Crystal & Symmetry & Case & observed & Functional & Remark & Result \\
\hline
Sr$_2$PdHfO$_6$ (strontium palladium hafnium oxide) & P2$_1$/c & at 600 K & - & DFT (r2SCAN) & - & lattice contribution to the thermal conductivity parallel to a 2.2 W m-1 K-1; lattice thermal conductivity κ$_l$ in the b direction 2.2 W m-1 K-1; κ$_{ph}$ ∥ c 2.2 W m-1 K-1 \\
Ba$_2$MnS$_3$ (barium manganese sulfide) & Pnma & at 600 K & - & r2SCAN+rVV10 & - & 100 × F$_{cubic}$/F$_{harmonic}$ at classical thermal displacements 29; four-phonon share of heat-carrying phonon scattering in per cent 9; tunnelling contribution as a percentage of thermal conductivity 14 \\
Ba$_3$Al(BO$_3$)$_3$ & R$\bar{3}$ & - & - & DFT (r2SCAN) & - & F$_{vib}$(50 K) 89 meV/atom; F$_{vib}$(100 K) 87 meV/atom; F$_{vib}$(200 K) 78 meV/atom; F$_{vib}$(298 K) 63 meV/atom; F$_{vib}$(600 K) -17 meV/atom; F$_{vib}$(1000 K) -174 meV/atom \\
cubic YOF & F$\bar{4}$3m & - & - & DFT (r2SCAN) & - & rms atomic displacement of yttrium per Cartesian direction at 298 K 0.063 Å; rms atomic displacement of oxygen per Cartesian direction at 298 K 0.075 Å; rms atomic displacement of fluorine per Cartesian direction at 298 K 0.078 Å \\
CaEr$_2$S$_4$ (calcium erbium sulfide) & Pnma & - & - & DFT (r2SCAN) & - & static relative permittivity 14.8 \\
NaY(CO$_3$)F$_2$ & Pnma & - & - & DFT (r2SCAN) & - & slope of ω(P) for the highest-energy phonon 6.4 cm-1/GPa; −∂ln ν/∂ln V for the topmost phonon mode 0.31; smallest Gruneisen parameter of phonon modes at 50 cm-1 and above -6.4; bulk modulus (K) 74 GPa \\
CH3CsN2O & P212121 & holes & - & r2SCAN with spin–orbit coupling & The holes are so heavy that they may hop rather than move in bands, which the calculation assumes & S (600 K, doping 1e+18 cm⁻³) 794 μV/K; S (600 K, doping 1e+19 cm⁻³) 595 μV/K; S (600 K, doping 1e+20 cm⁻³) 397 μV/K; S (600 K, doping 1e+21 cm⁻³) 202 μV/K \\
Ca$_2$TiSn$_2$O$_8$ (calcium titanium tin oxide) & C2/m & - & - & DFT (r2SCAN) & - & r.m.s. amplitude of vibration of calcium parallel to the a axis at 298 K 0.075 Å; square root of the b-axis mean-square displacement of Ca at 298 K 0.077 Å; rms vibrational amplitude of calcium in the c direction at 298 K 0.089 Å; r.m.s. amplitude of vibration of titanium parallel to the a axis at 298 K 0.081 Å; square root of the b-axis mean-square displacement of Ti at 298 K 0.078 Å; rms vibrational amplitude of titanium in the c direction at 298 K 0.067 Å \\
SrSe$_2$F$_{10}$ & C2/c & - & - & r2SCAN+rVV10 & - & maximum phonon frequency 670 cm-1; highest Γ-point LO phonon wavenumber 670 cm-1; mean vibrational frequency 282 cm-1; Θ$_D$ from the first moment of the phonon DOS 541 K; largest gap in the vibrational density of states (VDOS) 13 cm-1; zero-point energy correction 52.4 meV/atom \\
Ca4GeS5 & I4 & holes & - & HSE06 with spin–orbit coupling & - & S (600 K, doping 1e+18 cm⁻³) 680 μV/K; S (600 K, doping 1e+19 cm⁻³) 482 μV/K; S (600 K, doping 1e+20 cm⁻³) 283 μV/K; S (600 K, doping 1e+21 cm⁻³) 79 μV/K \\
BaAg$_2$GeSeS$_3$ & P1 & - & - & hybrid DFT (HSE06) & - & electronic contribution to the dielectric constant 5.88; index of refraction (n) 2.42; refractive index anisotropy (Δn) 0.188; normal-incidence reflectivity from ε$_∞$ 0.173; electronic polarisability 28.4 Å³ per formula unit \\
ZrSnO$_3$ (zirconium tin oxide) & R$\bar{3}$ & O 1s XPS peak, reference: IrO2, in space group 136 & - & DFT (r2SCAN) & - & binding energy relative to the valence band maximum 529.50 eV; XPS chemical shift -0.50 eV; initial-state core-level shift -1.83 eV; final-state part of the XPS binding energy shift 1.33 eV \\
Te & R$\bar{3}$ & - & - & HSE06 with spin–orbit coupling & - & σ$_a$/τ (undoped, 600 K) 0.018 ×10¹⁸ per Ω m s; σ$_a$/τ (undoped, 900 K) 0.43 ×10¹⁸ per Ω m s; undoped electrical conductivity over relaxation time along the c axis at 600 K 0.0063 ×10¹⁸ per Ω m s; undoped electrical conductivity over relaxation time along the c axis at 900 K 0.16 ×10¹⁸ per Ω m s \\
Ca$_5$Se$_4$S & Immm & - & - & hybrid DFT (HSE06) & - & electronic contribution to the dielectric constant 4.87; index of refraction (n) 2.21; refractive index anisotropy (Δn) 0.002; normal-incidence reflectivity from ε$_∞$ 0.142; electronic polarisability 33.9 Å³ per formula unit \\
NaHF2 & R-3m & - & refractive index 1.26 (at 589 nm, middle principal value) & DFT (r2SCAN) & - & electronic contribution to the dielectric constant 1.69; ε$_{ion}$ 3.49; index of refraction (n) 1.30; refractive index anisotropy (Δn) 0.072; normal-incidence reflectivity from ε$_∞$ 0.017; electronic polarisability 2.08 Å³ per formula unit \\
La3Ir2B2N3 & I4/mmm & - & - & PBEsol with spin–orbit coupling & - & electrical resistivity along the a axis at 300 K 37 μΩ cm; c-axis resistivity at 300 K 81 μΩ cm \\
ordered ZnSe$_{0.8}$S$_{0.2}$ & R3m & - & - & DFT (r2SCAN) & - & maximum TSM electromechanical coupling k² 0.0 %; largest thin-film piezoelectric coefficient e$_{31}$,f 0.02 C m⁻²; max. energy harvesting FoM 0 GPa \\
VMo2Se2S4 & P3m1 & - & - & r2SCAN+U+rVV10 and HSE06 & - & frequency of the strongest IR mode 369 cm-1; band strength A of the most intense IR absorption 50.5 km/mol; total integrated IR intensity 121 km/mol; highest polar longitudinal optical phonon frequency 465 cm-1 \\
Ag$_2$PdO$_2$ (silver palladium oxide) & Immm & - & - & DFT (r2SCAN) & without LO-TO splitting & highest optical phonon frequency at Γ 474 cm-1 \\
Ga$_2$Se$_5$ (gallium selenide) & C2/m & - & - & hybrid DFT (HSE06) & - & electronic contribution to the dielectric constant 8.77; index of refraction (n) 2.96; refractive index anisotropy (Δn) 1.205; normal-incidence reflectivity from ε$_∞$ 0.245; electronic polarisability 30.0 Å³ per formula unit \\
Sr-Ca-Mg-Bi compound SrCaMgBi$_2$ & Cmc2$_1$ & at 300 K & - & r2SCAN+rVV10 & - & lattice contribution to the thermal conductivity parallel to a 2.2 W m-1 K-1; lattice thermal conductivity κ$_l$ in the b direction 1.4 W m-1 K-1; κ$_{ph}$ ∥ c 1.1 W m-1 K-1 \\
Sr-Mg-Au-Al compound Sr$_2$MgAu$_4$Al$_3$ & P$\bar{4}$m2 & - & - & DFT (r2SCAN) & - & room-temperature resistivity 34.0 μΩ cm \\
Bi$_2$Sn$_4$Se$_7$ (bismuth tin selenide) & C2/m & - & - & r2SCAN+rVV10 & - & r.m.s. amplitude of vibration of selenium parallel to the a axis at 298 K 0.114 Å; square root of the b-axis mean-square displacement of Se at 298 K 0.148 Å; rms vibrational amplitude of selenium in the c direction at 298 K 0.117 Å \\
Si2Te3 & P-31m & at 300 K & - & r2SCAN+rVV10 & - & 100 × F$_{cubic}$/F$_{harmonic}$ at classical thermal displacements 19; four-phonon share of heat-carrying phonon scattering in per cent 5; tunnelling contribution as a percentage of thermal conductivity 5 \\
CdZnGe$_2$As$_4$ & I$\bar{4}$ & - & - & DFT (r2SCAN) & - & percent change in lattice parameter a per 1% change in volume 0.33; percentage change in lattice constant c for a volume change of 1% 0.34 \\
PtSnF$_6$ (platinum tin fluoride) & C2/m & - & - & hybrid DFT (HSE06) & - & electronic contribution to the dielectric constant 2.50; index of refraction (n) 1.58; refractive index anisotropy (Δn) 0.099; normal-incidence reflectivity from ε$_∞$ 0.051; electronic polarisability 9.00 Å³ per formula unit \\
chalcopyrite GaAs$_{0.5}$P$_{0.5}$ & - & free carriers (electrons) & - & r2SCAN with spin–orbit coupling & - & S (900 K, doping 1e+18 cm⁻³) -680 μV/K; S (900 K, doping 1e+19 cm⁻³) -482 μV/K; S (900 K, doping 1e+20 cm⁻³) -290 μV/K; S (900 K, doping 1e+21 cm⁻³) -128 μV/K \\
BaHgSe$_2$ (barium mercury selenide) & Pmc2$_1$ & - & - & r2SCAN and r2SCAN+rVV10 & - & electronic contribution to the dielectric constant 7.03; ε$_{ion}$ 7.58; index of refraction (n) 2.65; refractive index anisotropy (Δn) 0.046; normal-incidence reflectivity from ε$_∞$ 0.205; electronic polarisability 19.8 Å³ per formula unit \\
K$_2$MoO$_2$(P$_2$O$_7$) & C2/c & at 300 K & - & DFT (r2SCAN) & - & frequency below which phonons contribute 50% of κ$_L$ 40 cm-1; frequency below which phonons contribute 90% of κ$_L$ 221 cm-1 \\
Ba2MgF6 & P-3m1 & at 300 K & - & DFT (r2SCAN) & - & lattice contribution to the thermal conductivity 2.2 W m-1 K-1; monoisotopic lattice thermal conductivity 2.2 W m-1 K-1; κ$_{ph}$ with boundary scattering for 100 nm grains 1.9 W m-1 K-1; thermal diffusivity due to phonons 0.85 mm²/s; ρc_v 2.57 MJ/(m³ K); specific-heat-weighted anharmonic phonon linewidth in percent of frequency 4.4 \\
SrCaMgAs$_2$ (strontium calcium magnesium arsenide) & Cmc2$_1$ & free carriers (electrons) & - & r2SCAN with spin–orbit coupling & - & (PF/τ)_max (300 K) 3.8 ×10¹⁰ W/(m K² s); (PF/τ)_max (600 K) 12 ×10¹⁰ W/(m K² s); (PF/τ)_max (900 K) 23 ×10¹⁰ W/(m K² s) \\
HgGa4As4S & R3m & at 300 K & - & DFT (r2SCAN) & - & lattice contribution to the thermal conductivity 6.1 W m-1 K-1; monoisotopic lattice thermal conductivity 6.2 W m-1 K-1; κ$_{ph}$ with boundary scattering for 100 nm grains 4.5 W m-1 K-1; thermal diffusivity due to phonons 3.7 mm²/s; ρc_v 1.66 MJ/(m³ K); specific-heat-weighted anharmonic phonon linewidth in percent of frequency 1.4 \\